First-principles data

r2SCAN meta-GGA predicts that Ba2LaTaO6 [R-3] (-3% biaxial strain in the (0001) plane, other dimensions held) has an energy difference ΔE with respect to the unstrained lattice of 31.87 meV atom⁻¹ and an average in-plane stress (tensile positive) of -11.30 GPa.